Simulation summary

With optB88-vdW//rev-vdW-DF2, we obtain for cleavage of oxygen from surface-bound CH3N(CH3)CH2C(CH3)O, with CH3CCH2N(CH3)CH3 and O both staying adsorbed, on Ni2Al3(10-11) terminated by aluminum (remark: not checked against measurements) a reaction energy (each species adsorbed separately) of -1.45 eV.
With r2SCAN+rVV10//rev-vdW-DF2, we obtain for the decomposition of chemisorbed or physisorbed CHCHCHCHCHC to surface-bound CCHCHCHCHC and H on Al/Ru-terminated RuAl(110) (remark: not checked against measurements; the slab's lower magnetic state isn't used) a reaction energy (each species adsorbed separately) of -0.45 eV.